According to r2SCAN+rVV10, KBaAu3Sb2 (space group R-3m) has a density of 7.98 g/cm³, an energy above competing phases of 44 meV/atom and a cohesive energy of 3.49 eV/atom.